First-principles data

| Crystal | Space group | System | Theory | Remark | Result |
|---|---|---|---|---|---|
| GaN | - | complex formed by Si replacing Ga and a vacancy on the Ga sublattice, charge +1, spin 3/2, about C1 symmetry | r2SCAN on HSE06 geometries | a state with opposed spins is lower; the ground state is unsure | net spin on all the Ga atoms -0.05 electrons; net spin on all the N atoms 3.05 electrons; net spin on all the Si atoms 0.00 electrons |
| InGaZnO4 | P2/m, no. 10 | gallium–oxygen divacancy, Ga and Zn ordered in rows, charge 0, spin 1/2, on the O site with 2 Ga and 2 Zn at a mean 1.99 Å, about C1 symmetry | HSE06 | - | net spin on all the Ga atoms -0.01 electrons; net spin on all the In atoms 0.00 electrons; net spin on all the O atoms 0.99 electrons; net spin on all the Zn atoms 0.02 electrons |
| β-Ga2O3 | - | complex formed by N replacing O and a vacancy on the O sublattice, charge +2, spin 1/2, on the O site with 4 Ga at a mean 2.01 Å and the O site with 3 Ga at a mean 1.87 Å, about C1 symmetry | DD-PBE0 on HSE06 geometries | - | net spin on all the Ga atoms -0.01 electrons; net spin on all the N atoms 0.88 electrons; net spin on all the O atoms 0.13 electrons |